First-principles data

ordered Ga$_{0.5}$Al$_{0.5}$Sb (#46) by HSE06@PBE => calculated band-gap energy 1.03 eV
Sr2CoO2I2, sheet by RPBE+U (remark: doubtful) => E$_{vac}$ − E$_{CBM}$ 3.88 eV
Ti$_{4}$SiPd (#187), on the lattice of Ru4SiPd by PBE (remark: doubtful) => density of states within about 0.2 eV of the Fermi energy 0.803 states/eV per atom
C15 Pt$_{2}$Ca (#227), at 1.5 GPa by optB88-vdW => cell volume per atom 18.9 Å³/atom
Li2SO3 (Cc) by LDA (remark: doubtful) => electron effective mass m* 1.34 m0
Bi$_{2}$SnTe$_{4}$, freestanding sheet by PET-MAD-S 1.6 (machine-learned potential) => lowest Γ-point phonon frequency excluding acoustic modes (imaginary reported as negative) 25.64 1/cm
PbHfBa$_{2}$O$_{6}$ (#65), on the lattice of Sr2HfPbO6 by HSE06@PBE => calculated smallest direct gap 2.871 eV
LuSi$_{2}$NbO$_{8}$ (#119), -1.5% biaxial strain in the (001) plane by SevenNet-l3i5+D3(BJ) (machine-learned potential) => strain energy per atom 6.351 meV/atom, mean in-plane stress (negative in compression) -6.365 GPa
B2Al4PAs5 (Cm) by MACE-MPA-0 (machine-learned potential) => bulk modulus 77 GPa
wurtzite AlP by GW (G₀W₀@PBEsol) => calculated smallest direct gap 3.252 eV; vs observed: AlP (phase not stated): smallest direct gap = 3.62 eV (77 K)
WVS₃Te (Pmn2₁, no. 31) by LDA (remark: doubtful: it includes the strain energy of another functional's geometry) => heat of formation -0.80 eV/atom
Co2Si (Pnma) by r2SCAN => density of states within about 0.4 eV of the Fermi energy 0.663 states/eV per atom, degree of spin polarisation around E$_{F}$ -30.26 %, highest spin moment of any atom 1.040 μB